Within r2SCAN meta-GGA, substitutional P in a sheet of carbon (3.12% P substitution) is found to have an electron affinity of 4.07 eV. The (101̄0) surface of Ba₂NbS₆Ti (P3̄m1, trigonal) (film 11.7 angstroms in thickness) was studied in MACE-MPA-0 (machine-learned potential), where its surface energy equals 0.25 J/m². An ultrathin sheet of MoS₄Sn (C2/m, monoclinic) (2-layer-thick film) was studied in PBE+D3(BJ), where its mean distance to the nearest neighbour equals 2.447 Å, its height between the outermost atoms equals 8.925 Å and its mean spacing of the layers equals 5.808 Å. An ultrathin sheet of BiMnSbTe₄ (R3m, rhombohedral) (2-layer-thick film) was studied in SCAN, where its electron affinity equals 4.10 eV. Within PBE+D3, the (010) surface of In2GaPAs2 (Imm2) (8.3 Å film) is found to have an ionization energy of 4.78 eV. Cu2HfP2 (P-3m1) was studied in GGA-PBEsol, where its formation energy equals -0.67 eV per atom. ordered Cd₀.₆Hg₀.₂Zn₀.₂Te (Cm, monoclinic) was studied in PET-OMat-S (machine-learned potential), where its formation energy equals -0.40 eV per atom. A Co substitutional on Ni (next to 2 Ag and 10 Ni) in AgNi₇ (Fm3̄m, cubic) (3.57% Co substitution) was studied in GGA-PBEsol, where its density of states within about 0.4 eV of the Fermi level equals 1.534 states/eV per atom, its spin polarisation near the Fermi level equals -58.47 % and its largest spin moment on one atom equals 1.777 μB. The (100) surface of BiCuOTe (P4/nmm, tetragonal) (film 8.0 angstroms in thickness) was studied in GGA-PBEsol (remark: doubtful: the gap is so narrow that the bands may be crossed or inverted), where its computed smallest direct gap equals 0.245 eV. Within PW91, La3SeS2 (Immm) (remark: doubtful: it includes the strain energy of another functional's geometry) is found to have an energy of mixing from LaS and LaSe in the Fm-3m structure of 8.410 meV/atom. SiO2 (C2) was studied in GGA-PBE, where its lattice constant a equals 7.698 Å, its lattice constant b equals 12.11 Å and its lattice constant c equals 4.981 Å. CsCl-type CrFe was studied in GGA-PBEsol, where its computed band gap equals 0.00 eV. The (010) surface of ordered Hf₀.₅Ti₀.₅MoC₂ (C2/m, monoclinic) (film 4.7 angstroms in thickness) was studied in GGA-PBE, where its density of states within about 0.2 eV of the Fermi level equals 0.404 states/eV per atom. Within GGA-PBE, HfIrSi₂ (Pmn2₁, orthorhombic) is found to have a formation energy of -0.65 eV per atom. Within GGA-PBE, the (100) surface of O₄TiW (I4̄m2, tetragonal) (film 3.9 angstroms in thickness) is found to have a work function of 4.03 eV. A sheet of SnGeSe2 was studied in GGA-PBEsol, where its energy of mixing from GeSe and SnSe as such sheets equals 10.77 meV/atom.